compound; space group; case; theory; remark; average rate of phonon scattering by defects at 0.5 THz [ns⁻¹]; average rate of phonon scattering by defects at 1 THz [ns⁻¹]; average rate of phonon scattering by defects at 1.5 THz [ns⁻¹]; average rate of phonon scattering by defects at 2 THz [ns⁻¹]; average rate of phonon scattering by defects at 3 THz [ns⁻¹]; average rate of phonon scattering by defects at 4 THz [ns⁻¹]
ZnInGaO4; R3m; substitutional Ag impurity at the In site, ordered structure, neutral charge state, 2 unpaired electrons, defect concentration 1×10²⁰ cm⁻³; r²SCAN + T-matrix and Boltzmann transport; "this method missed its lab check; leaves out scattering by the defect's spin or reorientation; the change in the bonds probably reaches beyond the atoms calculated; the real, disordered material conducts heat much less well"; 0.0093; 0.15; 0.88; 2.3; 51; 14